DFT results

At the DFT (LDA) level, 4H-SiC (space group P63mc) shows a relative energy E_rel (reference: P3m1 structure) of 0.03 meV atom⁻¹.